DFT results

Compound	Symmetry	Method	Mean Bader effective charge QB of Sr [e]	Mean Bader effective charge QB of Am [e]	Mean Bader effective charge QB of Sb [e]	Mean Bader effective charge QB of O [e]
Sr2AmSbO6	No. 14	DFT (r2SCAN)	1.62	2.05	3.02	-1.38